(101)-oriented alpha-cristobalite SiO₂ with 4.9 Q3 Si-OH surface sites per nm², band of the skeletal bend at C bonded to O and Ru (mixed with the skeletal bend at Ru bonded to seven C and O; antisymmetric Ru-C stretch of C bonded to O and Ru; the 2nd highest in wavenumber of 3 such; one mode per cell) at the reacting site after the step O-H* + RuCpEt(CO)2 → O-Ru(C5H5)(CO)2* + C2H6, A_cell = 1.6 nm² / r2SCAN+rVV10 (remark: not checked against measurements; the product may have lower forms) / infrared intensity (per cell, field normal to the surface) 0.0 km/mol